Simulation summary

- C11H18N4O2S2 (P-1, no. 2): r²SCAN+rVV10 effective mass of holes in a direction inclined at 20° to [1−1−1] 4.0 m_e, effective mass of holes in a direction inclined at 17° to [111] 4.3 m_e, effective mass of holes in a direction inclined at 14° to [01−1] 12 m_e
- AsORuY (P4/nmm, no. 129): r2SCAN orbital-resolved DOS at E_F for Y 4d (eV⁻¹ per Y atom) 0.059, orbital-resolved DOS at E_F for Ru 4d (eV⁻¹ per Ru atom) 0.71, orbital-resolved DOS at E_F for As 4s (eV⁻¹ per As atom) 0.001, orbital-resolved DOS at E_F for As 4p (eV⁻¹ per As atom) 0.11, orbital-resolved DOS at E_F for O 2p (eV⁻¹ per O atom) 0.012
- Pb3SeZr5 (P63/mcm, no. 193): r2SCAN K_0 110 GPa
- GaPtTa6 (Pm-3, no. 200): r2SCAN enthalpy of formation -0.3 eV/atom